Calculated properties

Ir2P, (111) film, thickness: approx. 10 Å / PW91 / calculated bandgap energy 0.00 eV